Calculated properties

SiC (P6$_3$mc), As replacing Si at an edge-type threading dislocation with an a-type Burgers vector, 4H form, slip vector 1/3⟨11-20⟩ on (1-100), line sense along [0001], best core structure found by energy, defect repeat distance along the line 10.1 Å by r2SCAN => nearest-neighbor distance of As in bulk, q = +1 1.92 angstrom, Löwdin charge of As in the bulk, charge state +1 1.20 e
Ge (Fd-3m), As_Ge at the perfect screw dislocation, Burgers vector 1/2⟨110⟩, line along ⟨110⟩, core structure: glide set, reconstructed with a double period, one defect per 16.1 Å of line by r2SCAN => nearest-neighbor distance of As at the dislocation core, charge state 0 2.44 angstrom, q_Löwdin(As) at the dislocation core, defect charge q = 0 0.02 e, Hirshfeld magnetic moment of As at the dislocation core in charge state 0 0.07 μB, distance of the lowest-energy site from the dislocation core centre, charge state 0 1.0 angstrom, ΔV/V (Voronoi) of its most favorable site in the clean core (q = 0) 5.3 %